{"compound": "Ru₄PrP₁₂", "space_group": "Im3̄", "method": "PBE", "remark": "4f moments left out", "net magnetic moment μ [μB/atom]": 0.0}
{"compound": "Mn₅F₁₂", "space_group": "P312", "method": "r²SCAN+U", "remark": "the magnetic order is undecided", "net magnetic moment μ [μB/atom]": 0.8}